Calculations on trigonal In3PS2 (space group P3m1) (gap: HSE06, wavelength: 589, thickness: 500) with HSE06 (with PBE's spin-orbit coupling added) yield a theoretical band gap indirectness with SOC (E_dir − Eg) of 0.00 eV.